First-principles data

Q: What does EAM (force field) give for Ag7Cu3 (P4/mmm)?
A: The volume is 15.5 Å³/atom.

Task: estimate the r²SCAN result for a neutral Ti-on-Ru antisite (next to 4 Al, 1 Nb and 3 Ti) in Ti2NbRu6Al3 (C2/m) (24-atom cell).
Answer: electronic density of states near the Fermi level (within about 0.4 eV) 0.483 states/eV per atom

Task: estimate the r2SCAN+SOC result for a (100)-oriented orthorhombic Pd2W surface (Immm, no. 71) (6.9 Å thick film) (remark: doubtful: it includes the strain energy of another functional's geometry).
Answer: surface energy per unit area 2.55 J m⁻²

Q: What does PBEsol+SOC give for a (001)-oriented B1 AmP surface (14.0 Å thick film)?
A: The magnetic moment per atom is 2.82 μ_B/atom.

Task: estimate the r2SCAN+SOC result for a (001)-oriented monoclinic HfIn2Cl2Br4 surface (C2/m, no. 12) (11.9 Å thick film).
Answer: calculated lowest direct bandgap 3.256 eV

Task: estimate the mTASK result for hexagonal PbSe (P63/mmc, no. 194).
Answer: calculated band gap 0.86 eV
In the lab, PbSe (halite, Fm-3m) shows a band gap of 0.27 eV.

Task: estimate the MACE-MPA-0 (machine-learned potential) result for Zn(Co) in orthorhombic PtCo2Y5 (Fmmm, no. 69) (substitution level 1/8).
Answer: ΔE_sub 0.08 eV

Task: estimate the rev-vdW-DF2 result for a (11-20)-oriented hexagonal Sc2CS surface (P63/mmc, no. 194) (5.1 Å thick film) (remark: doubtful: it includes the strain energy of another functional's geometry).
Answer: surface energy per unit area 2.05 J m⁻²

Q: What does r²SCAN give for Cd(Tl) in orthorhombic HfCuTlSe3 (Cmcm, no. 63) (Cd doping level: 25%)?
A: The calculated largest energy gap near the Fermi level is 0.239 eV and the calculated HOMO-LUMO gap is 0.034 eV.

Task: estimate the rVV10 result for a neutral Te-on-In antisite in InBi2Te4 (R-3m) (28-atom cell, from the pure elements).
Answer: formation energy 1.17 eV

Task: estimate the HSE06+D3(BJ) result for WVS2Se2 (Pm).
Answer: largest on-site spin moment 1.141 μB

Task: estimate the r²SCAN result for a (110)-oriented rutile VO2 surface (12.8 Å thick film).
Answer: surface energy per unit area 0.34 J m⁻²